When As₂Ba₆Cl₃Rh [C2/m, #12] is calculated with r2SCAN+rVV10, the energy separation ΔE to the next valence band is 0.00 eV.